| crystal | symmetry | case | method | remark | result |
|---|---|---|---|---|---|
| RbCsO2Cl | Cm, #8 | - | r2SCAN+D4 | doubtful: the average over energy may be far from the value at the Fermi level itself, and can even change the other way | average DOS within approximately ±0.4 eV of the Fermi level 1.060 states/eV per atom |
| AlMg | Pmmm, #47 | - | GGA-PBEsol | - | average DOS within approximately ±0.4 eV of the Fermi level 0.413 states/eV per atom; direction-averaged Drude plasma frequency 9.446 eV; basal-plane Drude plasma energy ħω_p 9.718 eV; free-carrier plasma energy in the c direction 8.878 eV; bulk resistivity × MFP, directional mean 7.260 10⁻¹⁶ Ω m²; in-plane ρλ product 6.960 10⁻¹⁶ Ω m² |
| TlMnTi2 | P4/mmm, #123 | - | rSCAN | - | average DOS within approximately ±0.4 eV of the Fermi level 0.601 states/eV per atom |
| Y10PN | P2/m, #10 | +3% biaxial strain in the (001) plane | HSE06 | - | average DOS within approximately ±0.4 eV of the Fermi level 1.051 states/eV per atom; elastic strain energy 19.20 meV atom⁻¹; average in-plane stress (σ_xx + σ_yy)/2 (tensile > 0) 3.245 GPa |
| Sn2InCu6Rh3 | C2/m, #12 | - | HSE06 | - | average DOS within approximately ±0.4 eV of the Fermi level 0.324 states/eV per atom; ΔE_mix vs. P4/mmm RhCu2In and P4/mmm RhCu2Sn -5.916 meV atom⁻¹ |
| In6Sb3Te2Se | C2/m | - | r2SCAN+SOC | - | average DOS within approximately ±0.4 eV of the Fermi level 0.340 states/eV per atom |
| TiPbS2Se2 | P3m1, #156 | on the lattice of SnTiS2Se2 | r²SCAN | - | average DOS within approximately ±0.4 eV of the Fermi level 0.249 states/eV per atom |
| TaHf3S6Te2 | C2/m, #12 | - | HSE06+D3(BJ) | - | average DOS within approximately ±0.4 eV of the Fermi level 0.285 states/eV per atom |
| SnZrTiWS8 | P-1, #2 | - | AM05 | - | average DOS within approximately ±0.4 eV of the Fermi level 0.359 states/eV per atom |
| Pt2Ta | Cmcm, #63 | - | SOGGA | - | average DOS within approximately ±0.4 eV of the Fermi level 0.489 states/eV per atom |
| MnMoNbTa | Imm2, #44 | - | r2SCAN+rVV10 | - | average DOS within approximately ±0.4 eV of the Fermi level 0.642 states/eV per atom |
| AgPdNi3 | C2/c, #15 | - | r²SCAN | - | average DOS within approximately ±0.4 eV of the Fermi level 0.905 states/eV per atom; spin polarisation in the vicinity of the Fermi level -67.81 %; highest Gamma-point phonon wavenumber of the calculated cell 263.0 cm⁻¹; largest on-site spin moment 0.840 Bohr magnetons; ΔE_mix vs. Immm Pd4Ag and Immm Ni4Ag 36.83 meV atom⁻¹ |
| Ag4Pd5 | I4/mmm, #139 | - | r²SCAN | - | average DOS within approximately ±0.4 eV of the Fermi level 0.586 states/eV per atom |
| Al2TiLa5C2 | I4/mmm, #139 | - | HSE06 | - | average DOS within approximately ±0.4 eV of the Fermi level 0.501 states/eV per atom; polycrystalline shear modulus in the Voigt-Reuss-Hill approximation 46.61 GPa; polycrystalline Young's modulus (Hill) 113.9 GPa; highest Gamma-point phonon wavenumber of the calculated cell 551.2 cm⁻¹; Hill-averaged Poisson ratio 0.222; v_L (polycrystal) 4.953 km s⁻¹ |
| Sc4ZrTi3In4 | C2/m | - | r²SCAN | - | average DOS within approximately ±0.4 eV of the Fermi level 0.551 states/eV per atom; spin polarisation in the vicinity of the Fermi level 34.04 %; highest Gamma-point phonon wavenumber of the calculated cell 240.3 cm⁻¹; largest on-site spin moment 1.670 Bohr magnetons |
| Nb4Pt | I4/m | - | LDA | - | average DOS within approximately ±0.4 eV of the Fermi level 0.891 states/eV per atom |